Calculated properties

Formula & Symmetry & Theory & Bulk modulus B$_{0}$ [GPa] \\
\hline
Si6Sn5Ge & Cm & GFN1-xTB (tight binding) & 71 \\
ordered CaTe$_{0.75}$Se$_{0.25}$ & Pm$\bar{3}$m & DFT (PBEsol) & 43 \\